DFT results

Task: estimate the r2SCAN+rVV10 result for Ag<sub>3</sub>ScZrTe<sub>5</sub> (space group C2/m).
Answer: formation energy -0.61 eV/atom

Task: estimate the r2SCAN meta-GGA result for MgZr<sub>2</sub>Fe<sub>2</sub> (space group P4/mbm).
Answer: formation energy 0.02 eV/atom

Q: What does HSE06 hybrid DFT give for ScZrO<sub>2</sub>N (space group Ibca)?
A: The computed least direct gap is 3.93 eV.

Q: What does r2SCAN+rVV10 give for V<sub>3</sub>AsSe<sub>3</sub> (space group Cm)?
A: The formation energy is -0.88 eV/atom.

Q: What does r2SCAN meta-GGA give for BaAl<sub>2</sub>O<sub>4</sub> (space group R-3)?
A: The magnetic moment is 0.00 μB/atom.

Task: estimate the derived from DFT (r2SCAN) result for InScCs<sub>2</sub>F<sub>6</sub> (space group #225).
Answer: band gap of the r2SCAN run from which G0W0 starts 4.36 eV

Task: estimate the r2SCAN+rVV10 fit to orders result for GdBrCl (space group P6<sub>3</sub>mc).
Answer: magnon bandwidth by the fit to orders 75 meV, Curie-Weiss temperature by the fit to orders 730 K and mean-field ordering temperature by the fit to orders 730 K

Task: estimate the r2SCAN+rVV10 result for Mg<sub>9</sub>Au<sub>10</sub>Sc<sub>9</sub>Si<sub>8</sub>S<sub>36</sub> (space group P1) (no spin).
Answer: volume 20.3 Å³/atom

Q: What does r2SCAN meta-GGA give for MgMn2ZnSn2 (space group P4mm)?
A: The magnetic moment is 1.24 μB/atom.

Task: estimate the r2SCAN meta-GGA result for BaGa2GeTe5 (space group P21).
Answer: formation energy -0.69 eV/atom

Task: estimate the r2SCAN+rVV10 result for InBi (space group P63mc).
Answer: magnetic moment 0.00 μB/atom

Task: estimate the r2SCANh result for LiGaS<sub>2</sub> (space group Pca2<sub>1</sub>).
Answer: magnetic moment 0.00 μB/atom

Task: estimate the r2SCAN meta-GGA result for a (01-12)-oriented TaVC surface (space group P3m1).
Answer: surface energy 2.92 J/m2

Q: What does HSE06 hybrid DFT give for ScMoO<sub>4</sub>F (space group C2/c)?
A: The computed band gap is 5.40 eV.

Q: What does r2SCAN meta-GGA give for the (100) surface of Mn2CrTe3 (space group Ibam)?
A: The surface energy is 0.22 J/m2.

Q: What does r2SCAN meta-GGA give for Fe<sub>2</sub>Co (space group P-3m1)?
A: The density is 8.24 g/cm³, the energy above competing phases is 49 meV/atom, the cohesive energy is 4.80 eV/atom and the states at Fermi level is 0.35 per eV per atom.

Q: What does r2SCAN+U give for Zn3NiO4 (space group Cm)?
A: The gain of a spin spiral over the lowest collinear order is 0.0 meV per magnetic atom, the twist of the spin spiral is 0 ° per nm and the angle from collinear of the spiral's nearest spins that turn is 0.00 °.

Q: What does r2SCAN meta-GGA give for Y2ThFeC3 (space group P4/mmm)?
A: The density is 6.95 g/cm³, the energy above competing phases is 114 meV/atom, the cohesive energy is 6.24 eV/atom and the states at Fermi level is 0.61 per eV per atom.

Q: What does r2SCAN meta-GGA give for ReMnC (space group P6<sub>3</sub>mc)?
A: The bulk modulus is 225 GPa.

Task: estimate the r2SCAN meta-GGA result for Cu2PtRuO5 (space group Pm).
Answer: formation energy -0.80 eV/atom

Q: What does r2SCAN+rVV10 give for Ba<sub>2</sub>CuZrN<sub>3</sub> (space group P4/nmm)?
A: The density is 5.90 g/cm³, the energy above competing phases is 41 meV/atom and the cohesive energy is 5.23 eV/atom.

Task: estimate the r2SCAN+rVV10 result for VCu<sub>3</sub>P<sub>2</sub> (space group P2<sub>1</sub>).
Answer: formation energy -0.32 eV/atom

Q: What does r2SCAN+rVV10 give for ScSbF<sub>6</sub> (space group P2<sub>1</sub>)?
A: The formation energy is -3.34 eV/atom.

Task: estimate the r2SCAN+U+rVV10 result for a (310)-oriented FeBrCl<sub>2</sub> surface (space group C2/c).
Answer: surface energy 0.11 J/m2